Simulation summary

A neutral vacancy on the Si sublattice (V_Si) (site 3 of 3) in ordered SnSi1.5Ge1.5C [P1] (30-atom cell) was studied in PBE, where its near-Fermi-level density of states (DOS, window half-width ≈ 0.4 eV) equals 0.126 states/eV per atom.